Simulation summary

With r²SCAN+rVV10, we obtain for Fm3̄m Pt(100) grown on R3̄m LaCuO₂(011̄2) (remark: this method failed a lab check: work of separation) a work of separation of 1.63 J/m².
With r²SCAN+rVV10, we obtain for P-6m2 TaN(10-10) on P63/mmc Ru(10-10) a work of separation of 3.29 J/m², a shortest distance across of 2.08 Å and a contact potential of 0.600 eV.
With r²SCAN+rVV10, we obtain for R-3c NdAlO3(11-20) on C2221 BaNb2O6(010) a work of separation of 1.76 J/m², a shortest distance across of 1.81 Å and an interface dipole of 0.293 eV.
Calculations on P4/mmm TiAl(101) grown on R3̄m PtCoO₂(011̄2), fit 4 with r²SCAN+rVV10 yield a work of separation of 3.54 J/m², a shortest distance across of 1.84 Å and a contact potential of -0.563 eV.
Calculations on P6̄m2 GaSe(0001) grown on Fm3̄m Li₂O(111) with r²SCAN+rVV10 yield a work of separation of 0.261 J/m², a shortest distance across of 2.82 Å and an interface dipole of 0.249 eV.
Calculations on Pnma LaAsTe(100) grown on Pmc2₁ AlInN₂(010) [wurtzite (10-10)] with r²SCAN+rVV10 yield a work of separation of 1.27 J/m², a shortest distance across of 2.45 Å and an interface dipole of -1.69 eV.
With r²SCAN+rVV10, we obtain for Pbcn W₂C(010) grown on I4/mcm Mo₅Ge₃(100) a work of separation of 4.27 J/m², a shortest distance across of 2.12 Å and a contact potential of 0.560 eV.
Calculations on P4/mmm CoPt(100) on Pm-3m LaAlO3(110) with r²SCAN+rVV10 (remark: this method failed a lab check: work of separation) yield a work of separation of 1.67 J/m².
With r²SCAN+rVV10, we obtain for I4/mcm SrS₂(100) grown on Fm3̄m SrSe(100), fit 2 a work of separation of 0.574 J/m², a shortest distance across of 3.00 Å and an interface dipole of 0.887 eV.
Calculations on I4/mmm Ba2ZrS4(001) on F-43m ZnS(110) with r²SCAN+rVV10 yield a work of separation of 0.451 J/m², a shortest distance across of 2.39 Å and an interface dipole of -1.75 eV.
Calculations on Fm-3m Cu(100) on P4/nmm LaOF(001) with r²SCAN+rVV10 (remark: this method failed a lab check: work of separation) yield a work of separation of 0.813 J/m².
With r²SCAN+rVV10, we obtain for I4/mmm Gd2BiO2(001) on Fm-3m Cu(100), fit 2 a work of separation of 2.44 J/m², a shortest distance across of 2.92 Å and a contact potential of -0.790 eV.
With r²SCAN+rVV10, we obtain for F-43m BAs(111)B on P-3m1 Pr2O2S(0001) a work of separation of 1.15 J/m², a shortest distance across of 1.33 Å and an interface dipole of 2.42 eV.
Calculations on I41/amd Zr9S2(001) on I4/mmm Ca2ZnN2(001) with r²SCAN+rVV10 (remark: this method failed a lab check: work of separation) yield a work of separation of 2.21 J/m².
With r²SCAN+rVV10, we obtain for P3̄m1 BaMg₂P₂(101̄1) grown on Pm3̄m CsPbBr₃(100) a work of separation of 0.672 J/m², a shortest distance across of 2.61 Å and an interface dipole of -0.976 eV.
Calculations on R3̄m Bi₂Te₂S(0001) grown on R3̄m KPrO₂(101̄4), fit 2 with r²SCAN+rVV10 yield a work of separation of 0.337 J/m², a shortest distance across of 3.03 Å and an interface dipole of 0.895 eV.